Task: estimate the r²SCAN with a full core hole result for an O atom (neighbours In at 1.97 Å (which has 5 O), In at 2.08 Å (6 O), In at 2.12 Å (6 O); 3.8 Å from the defect) at an O vacancy (charge +2; the missing O was bonded to 3 In and 1 Zn; nearest metals In at 2.1 Å, Zn at 2.5 Å, In at 2.6 Å, In at 2.6 Å and In at 3.5 Å) in a-In-Zn-O (cation ratio In:Zn = 1:1) (remark: such values missed their lab check; a learned potential made the glass; includes a lasting rearrangement of the glass).
Answer: change in oxygen K-edge X-ray absorption onset energy from that of the same atom without the defect -0.31 eV and defect-induced shift of the same atom's O K-edge absorption centroid 0.40 eV

Task: estimate the HSE06 ΔSCF on r²SCAN+rVV10 geometries result for a surface O atom (bonded to H and 2 La, and to Hf of the adsorbate; donating an H bond to O; 0.1 Å above the adsorbate-free surface's top heavy atom; one of 2 alike) beside the adsorbed product of the step O-H* + HfCl4 → O-HfCl3* + HCl on hydroxylated (0001) surface of hexagonal La₂O₃ with 10.0 OH groups per nm² (coverage 0.83 per nm²) (remark: its lab check passed, but had no case like this; one of several forms of this termination; the surface is metastable, as it has a lower form; the substrate's O line converged slowly; the product may have lower forms; a little less sure, as it converged slowly).
Answer: binding energy offset of the oxygen 1s photoemission peak from the substrate's own peak 2.73 eV

Task: estimate the rev-vdW-DF2 on r²SCAN+rVV10 geometries result for one H2O molecule in B- and P-doped silica glass with B:P:Si = 3:2:14 (simulated as Si₂₈B₆P₄O₇₅) (at one cell's lowest site, centred 2.81 Å from the nearest atom of the undisturbed glass, closest contact H to O 1.88 Å) (remark: not checked against measurements; the glass is a bond-switching model).
Answer: gas insertion energy E_ins (w.r.t. the free gas, negative for binding) -0.56 eV

Task: estimate the HSE06 on r²SCAN+rVV10 geometries result for orthorhombic antipolar ZrO₂ (space group No. 61, Pbca) containing carbon on 12.5% of its cation sites (stress-free, one quasi-random Zr28C4O64 cell) (remark: not checked against measurements).
Answer: relative energy with respect to the monoclinic phase 84.8 meV per formula unit

Q: What does HSE06 ΔSCF give for an O atom (bonded to 3 Al at 1.78 to 1.84 Å; 2.4 Å from the defect's centre; 5.3 Å into the amorphous Al2O3 from the interface) at an O vacancy (charge 0; 5.1 Å into the amorphous Al2O3 from the interface) in a stack of a-Al₂O₃/a-InGaZnO₄ stack (remark: atoms' shifts narrowly missed their lab check; one small model of the interface)?
A: The change in the same atom's O 1s binding energy on introducing the defect is 0.00 eV.

Q: What does r²SCAN+rVV10 give for the reaction Si(nBu)(OH)3 → C4H11O3Si* + H* (by O-H scission, with the H going to the surface's N; Si(nBu)(OH)3 = butyltrihydroxysilane) on clean (100)-oriented TiN surface (1.16 nm² cell) (remark: not checked against measurements)?
A: The reaction energy with the products still adsorbed, referenced to the separated reactants is -2.06 eV.

Q: What does HSE06 on r²SCAN+rVV10 geometries give for 5-layer MoS₂ with AbA BaB AcA BaB AbA stacking (sites lettered from the bottom, anions in capitals) (remark: not checked against measurements)?
A: The difference in mean electrostatic potential at the atomic sites (layer 2 minus layer 1, counted from the bottom) is 6.8 mV, the difference in mean electrostatic potential at the atomic sites (layer 3 minus layer 2, counted from the bottom) is -49.6 mV, the difference in mean electrostatic potential at the atomic sites (layer 4 minus layer 3, counted from the bottom) is 49.6 mV and the difference in mean electrostatic potential at the atomic sites (layer 5 minus layer 4, counted from the bottom) is -6.7 mV.

Q: What does RPBE give for the Σ25 (430)[001] symmetric tilt grain boundary in bcc W (remark: the same calculation in r2SCAN missed its lab check)?
A: The grain boundary energy is 1.944 J/m^2.

Q: What does rev-vdW-DF2//r²SCAN+rVV10 give for SiH3(NiPr2) adsorbed on fluorinated monoclinic HfO2(001), with 7.6 bridging F per nm² (coverage 0.95 per nm², intact) (remark: not checked against measurements; one of several forms of this termination; the surface is metastable, as it has a lower form)?
A: The Ead (negative values indicate attraction to the surface) is -0.80 eV.

Q: What does RPBE give for Si at the (20-21)[1-210] symmetric tilt grain boundary in hcp Ru (1.39 solute atoms per nm²) (remark: the same calculation in r2SCAN missed its lab check)?
A: The strongest-binding-site segregation energy, relative to the most stable site in bulk Ru (negative if bound) is -0.64 eV.

Task: estimate the r²SCAN result for a vacancy of O in monoclinic ZrO2 (P21/c) (on the O site with 4 Zr neighbours at a mean 2.21 Å, net spin 0 μB at charge 0 and 1 μB at charge -1) (remark: from an extrapolated curve; such barriers missed their lab check, and real ones can be far lower).
Answer: classical thermal barrier for electron capture from the 1D configuration-coordinate model, starting charge state 0 0.13 eV and activation barrier for capture of an electron at charge 0, Marcus model 0.14 eV

Q: What does optB88-vdW//r²SCAN+rVV10 give for the reaction Mo(NtBu)2(NMe2)* + H2 → MoH(NtBu)(NHtBu)(NMe2)* on O-bound bis(tert-butylimido)(dimethylamido)molybdenum fragment from the reaction of Mo(NtBu)2(NMe2)2 with surface O-H (byproduct HNMe2) on amorphous Al₂O₃ having 7.2 OH per nm² (2.22 nm² cell) (remark: not checked against measurements; one patch of a glass that a learned potential made; the precursor's own reaction is doubtful; the slab has a lower form)?
A: The activation energy from the adsorbed state is 1.72 eV, the transition-state energy relative to the separated reactants is 1.62 eV and the reaction energy with the products still adsorbed, referenced to the separated reactants is 0.01 eV.